At the the study of adsorption in HSE06 (starting from r2SCAN's structures) level, a (10-2)-oriented surface of Ba3IrIn intermetallic (No. 14) shows an adsorption energy E_ads of O at the HSE06 level of -1.94 eV, an adsorption energy E_ads of C at the HSE06 level of 2.42 eV and a HSE06 adsorption energy of C relative to that of O of 4.357 eV.
According to the study of adsorption in HSE06 (starting from r2SCAN's structures), the Nb4SiC3 MAX phase(0001) surface has an adsorption energy E_ads of O at the HSE06 level of -1.813 eV.
According to the study of adsorption in HSE06 (starting from r2SCAN's structures), the A15 Nb3Te(110) surface has an adsorption energy E_ads of O at the HSE06 level of -2.166 eV.